Simulation summary

Li2TlPO4 in I-42m was studied in AM05, where its electron effective mass equals 0.72 m_e.
Within TASK, CsRbKP in F-43m is found to have an electron effective mass of 0.44 m_e.
Within GGA-PBEsol, Ca3Zn3BiP2H3 in R3 is found to have an electron effective mass of 0.45 m_e.
BaLuAgSe3 in Cmcm was studied in GGA-PBEsol, where its electron effective mass equals 0.61 m_e.
Within HLE17, Ge2SnS2Te in P3m1 is found to have an electron effective mass of 0.27 m_e.
Within r²SCAN+D3(BJ), La3YO8 in Cm is found to have an electron effective mass of 1.40 m_e.
ordered CdSn0.5Si0.5P2 in I-4 was studied in PBEsol+D3, where its electron effective mass equals 0.12 m_e.
Within TM, Y4Te3Se3S in C2 is found to have an electron effective mass of 0.49 m_e.
RbVF6 in R-3m was studied in LDA (remark: doubtful), where its electron effective mass equals 4.50 m_e.
Within HSE, ordered In0.8Al0.2P0.6Sb0.4 in Imm2 is found to have an electron effective mass of 0.07 m_e.
Within HISS, HgBe3S2Se2 in Cmm2 is found to have an electron effective mass of 0.22 m_e.
Within GGA-PBEsol, Fr2CsRbPt2H4 in Amm2 is found to have an electron effective mass of 0.43 m_e.
BaTiAs2O8 in P-3m1 was studied in r²SCAN+rVV10 (remark: doubtful), where its electron effective mass equals 1.06 m_e.
Within HISS, La3BiSe3 in C2/m is found to have an electron effective mass of 0.38 m_e.
Within vdW-DF, CsNaS in R-3m is found to have an electron effective mass of 0.32 m_e.
Within r²SCAN, LiBeAs in P63mc is found to have an electron effective mass of 0.39 m_e.
YGaSe2 in Pm was studied in GGA-PBEsol (remark: doubtful), where its electron effective mass equals 0.40 m_e.
Within optPBE-vdW, ZrVBr6 in P-31m (remark: doubtful) is found to have an electron effective mass of 0.87 m_e.
Within HISS+SOC, CsK2Ac3Te6 in C2/m (remark: doubtful) is found to have an electron effective mass of 0.47 m_e.
Within mTASK, RbLiCd3O4 in Cm is found to have an electron effective mass of 0.33 m_e.
Within LDA, MgGeS2 in P63mc is found to have an electron effective mass of 0.37 m_e.
SrCaSnO4 in Pmc21 was studied in PBEsol+D3(BJ), where its electron effective mass equals 0.36 m_e.
Within GGA-PBEsol, NaScCdH6 in P-6 is found to have an electron effective mass of 0.49 m_e.
Within r²SCAN, Fr2PI4Br in I4mm is found to have an electron effective mass of 0.61 m_e.